DFT results

orthorhombic KUCuSe<sub>3</sub> in Cmcm
functional: DFT (PBEsol)
net magnetic moment: 0.3 μB/atom